First-principles data

We ran r2SCAN on an O atom (bonded to 1 In and 2 Zn; 3.71 Å from the defect) at interstitial H (charge -1; as H on metal; nearest metals Ga at 1.6 Å, In at 2.1 Å, In at 2.9 Å, Zn at 3.4 Å and Ga at 3.7 Å) in amorphous In-Ga-Zn-O (In:Ga:Zn = 2:1:3) (remark: not checked against measurements; a learned potential made the glass; usually not the lowest form at this charge; includes a lasting rearrangement of the glass; without the cell's charged background, about 0.2 eV higher per unit of positive charge; with the core hole its sign may differ) and found that its ΔE_B(O 1s, initial state) with respect to the pristine-film O average is -0.35 eV and its O 1s BE shift (initial state only, same atom, defective minus pristine) is -0.02 eV.
When Mo(CH2CHCH2)(CO)2(a) → Mo(CH2CHCH2)(CO)(a) + CO(a) on the molybdenum (111) surface is calculated with rev-vdW-DF2 (remark: this method missed its lab check), the E_TS − E_IS, with the adsorbed reactant as initial state is 0.10 eV.